DFT results

* TaSe2, sheet: vdW-DF3-opt2 (remark: doubtful: it includes the strain energy of another functional's geometry) formation energy -0.74 eV per atom